We ran AFQMC on ordered MgSe₀.₅Te₀.₅ (No. 123) and found that its E_coh is 3.233 eV per atom.
We ran PET-MAD-S 1.6 (machine-learned potential) on MgZrIrAl (No. 216) and found that its aggregate compressional wave velocity V_P is 5.056 km/s, its v_t (polycrystal) is 2.677 km/s and its elastic-constant Debye temperature T_D is 348.0 K.
We ran r²SCAN on BaWAs₃ (No. 12) and found that its min. optical phonon freq. at Γ (imag. as negative) is 46.69 cm^-1.
When YAgTiS₄ (No. 74) is calculated with LDA, the computed energy band gap is 0.00 eV.
We ran HISS+SOC on ordered MgS₀.₈Te₀.₂ (No. 160) and found that its computed min. direct gap is 2.176 eV and its hole effective mass (harmonic mean over directions) is 0.416 mₑ.
We ran optB88-vdW on ZrTiSi (I4/mmm) (remark: doubtful: it includes the strain energy of another functional's geometry) and found that its formation enthalpy is -0.74 eV per atom.
We ran PBEsol+D3(BJ) on Rb₂Ca₂SbBi (No. 99) and found that its volume per atom is 38.1 Å³/atom.
We ran r2SCAN+D4 on CsAcTeSe (R3m) (+1% uniaxial strain along [11-20]) and found that its volume per atom is 42.5 Å³/atom.
When MgHfPtZn (F-43m) (at 15 GPa) is calculated with WC, the computed energy band gap is 0.00 eV.
We ran r2SCAN-L on VFeCoSn (No. 216) and found that its net spin moment is 0.50 μB/atom.
When LuScSi (No. 139) is calculated with HSE (remark: doubtful: it includes the strain energy of another functional's geometry), the formation enthalpy is -0.70 eV per atom.
When Ti2Ru6B (Fm-3m) is calculated with SCAN+rVV10, the near-Fermi-level density of states (DOS, window half-width ≈ 0.2 eV) is 1.123 states/eV per atom.
When ordered BeZnSe₁.₅Te₀.₅ (No. 160) is calculated with WC, the computed energy band gap is 0.84 eV.
We ran GGA-PBEsol on Sr2HfPtO6 (C2/m) and found that its one-third of the trace of the high-frequency dielectric tensor is 5.621 and its zero-frequency electronic refractive index (directional average) is 2.371.
We ran LDA on Cu₂CdGeS₂Se₂ (No. 42) (ε_biax = -3.6% in the (001) plane) and found that its volume per atom is 19.9 Å³/atom.
When HfAg (Pmma) is calculated with PET-OMAD-S (machine-learned potential), the formation enthalpy is 0.02 eV per atom.
When Ti2CuGe (P4/mmm) (-1% biaxial strain in the (001) plane) is calculated with r²SCAN, the near-Fermi-level density of states (DOS, window half-width ≈ 0.2 eV) is 0.914 states/eV per atom, the average v_F is 2.805 10⁵ m/s, the E(ε) − E(0) is 1.019 meV per atom and the average in-plane stress (tensile positive) is -1.230 GPa.
We ran optB88-vdW on V₅Ru (No. 65) (ε_biax = +0.75% in the (100) plane) and found that its near-Fermi-level density of states (DOS, window half-width ≈ 0.2 eV) is 0.970 states/eV per atom.
When Rb₃TlCl₄ (No. 139) (ε_biax = +1.5% in the (100) plane) is calculated with rev-vdW-DF2, the volume per atom is 36.3 Å³/atom.
We ran r²SCAN on ordered W₀.₅Mo₀.₅Ge₀.₇₅Si₁.₂₅ (No. 99) and found that its volume per atom is 14.0 Å³/atom.
We ran r²SCAN on Ta2NbCN2 (Imm2) and found that its near-Fermi-level density of states (DOS, window half-width ≈ 0.4 eV) is 0.226 states/eV per atom.
When ordered Sn₀.₈Ge₀.₂Te (No. 79) is calculated with GGA-PBEsol (remark: doubtful: the gap is so narrow that the bands may be inverted), the hole effective mass (harmonic mean over directions) is 0.145 mₑ.
When Ti₄NbVSi₄ (No. 83) is calculated with r²SCAN, the formation enthalpy is -0.77 eV per atom.
We ran r2SCAN+D3(BJ)-ATM on KAsF4 (C2) and found that its volume per atom is 16.7 Å³/atom.